Simulation summary

Compound; Method; Work of separation (WoS) [J m-2]; d_min (film–substrate) [angstrom]; Potential step due to the interface dipole [eV]
Fm-3m RbCl(110) on I41/amd HfSiO4(100), fit 3; r2SCAN+rVV10; 0.477; 2.58; -1.42
hexagonal GaN(0001)A/trigonal HfS2(0001) interface; r2SCAN+rVV10; 1.10; 1.68; -0.601